BEEF-vdW gives a film, in (110) orientation, of W3GeSi5 (≈9-Å-thick layer) a density of states within about 0.2 eV of the Fermi level of 0.492 states/eV per atom.
HSE06 gives the (0 1 0) facet of Be2HgZnSe4 [Cm, No. 8] (d_slab = 3.9 Å) a mean distance to the nearest neighbour of 2.232 Å, a distance between the film's outermost nuclei of 2.620 Å and a shortest distance between two atoms of 2.134 Å.
r²SCAN-L predicts that NbGeTe4 [Cmc21, No. 36] (remark: doubtful: it includes the strain energy of another functional's geometry) has an energy of formation of -0.26 eV per atom.
r²SCAN+SOC predicts that the neutral Y vacancy in Y2ScAs2 [P4/mbm, No. 127] (30-atom simulation cell, with respect to the elemental phases) (remark: doubtful: it includes the strain energy of another functional's geometry) has a defect formation energy of 2.19 eV.
PBEsol gives Mo substituting for vanadium (site 2 of 2) in hexagonal Laves phase ZrV2 (1-in-24 replacement) a substitution energy of -0.50 eV.
LDA predicts that the (11-20) facet of HgSnSe [P3m1, No. 156] (d_slab = 8.3 Å) (remark: doubtful: it includes the strain energy of another functional's geometry) has a surface energy of 0.55 J/m².
HSE06 gives Zn substituting for Ge in rutile germanium(IV) oxide [P42/mnm, No. 136] (1-in-16 replacement) (remark: doubtful: it includes the strain energy of another functional's geometry) a substitution energy of 6.24 eV.
PBEsol predicts that AgCu3 [Imma] has a bulk modulus of 151 GPa.
PBEsol predicts that the (1 0 0) facet of Ca2MgRh2 [P4/mbm, No. 127] (d_slab = 10.4 Å) has a work function of 3.04 eV.
PBEsol gives C substituting for P in K2NaInP2 [C2/c] (1 in 8) a substitution energy of 4.58 eV.
BEEF-vdW predicts that SnPtO4 [Cmmm, No. 65] has an energy of formation of -1.05 eV per atom.
HSE06 predicts that a neutral W antisite on the Ru site (site 2 of 2) in VWRu6 [P-6m2, No. 187] (supercell size: 24 atoms) has a density of states within about 0.4 eV of the Fermi level of 0.755 states/eV per atom.
HSE06 gives LaSnSbO6 [P312] a theoretical band gap of 5.01 eV.
SG4 predicts that the (1 1 0) facet of Ti3MoCu2 [P4/mmm, No. 123] (d_slab = 8.9 Å) has a work function of 4.31 eV.
LDA predicts that Zr5Ge4 [P63/mcm, No. 193] has a density of states within about 0.4 eV of the Fermi level of 0.541 states/eV per atom.
PBEsol gives Ge substituting for P (8-fold site) in CsZn4P3 [P4/mmm, No. 123] (1-in-12 replacement) a substitution energy of 0.86 eV.
r2SCAN gives a film, in (0001) orientation, of Pt3Au2 (~12 Å slab cut parallel to {111} of the cubic parent structure, with Cu occupying the outermost Pt sites) a work function of 4.74 eV.
PET-OMAD-S+D3(BJ) (machine-learned potential) predicts that YAgS2 [C2, No. 5] has a lowest optical phonon at the zone centre (negative if imaginary) of 61.69 cm⁻¹.
r2SCAN gives the (1 1 0) facet of Sc2RuBi [P4/mmm, No. 123] (d_slab = 6.9 Å) a surface energy of 1.23 J/m².
r2SCAN predicts that the neutral O vacancy (site 4 of 4) in sodium manganate(VII) [P21/c, No. 14] (supercell size: 24 atoms) has a net spin moment of the cell of 2 μB and a largest spin moment on one atom of 0.772 μB.
Measurements on undoped MgTe (phase not stated) find a band gap of 3.49 eV. HSE06 predicts that As substituting for Mg in NiAs-type magnesium telluride [P63/mmc, No. 194] (1-in-24 replacement) has a theoretical widest gap near the Fermi level of 1.742 eV and a theoretical gap between filled and empty levels of 0.000 eV.
HSE06 gives Br substituting for Cl (2-fold site) in tetragonal cesium strontium chloride (1-in-18 replacement) a lattice constant a of 7.898 Å, a lattice constant c of 5.821 Å, a mean distance from the doped site to its 2 nearest neighbours of 3.016 Å and a change in volume per atom of 0.670 %.
r²SCAN+D3(BJ)-ATM predicts that a neutral V vacancy in TaNb4VC3 [P1] (36-atom cell, from the pure elements) has a defect formation energy of 4.72 eV.
r²SCAN+rVV10 predicts that Zn substituting for Cu in Ca4Cu [Cc, No. 9] (1-in-6 replacement) has a substitution energy of -0.46 eV.